Computed values

Within ωB97X-D3(BJ), the insertion reaction HfI4 + SiF2 → Hf(SiF2I)I3 in the gas phase is found to have a distance between the Hf and I atoms of the reacting bond in the first reactant of 2.64 Å, a Mayer bond index for the Hf-I bond that reacts in the first reactant of 1.26 and a q_Hirshfeld(Hf) in the first reactant of 0.39 e.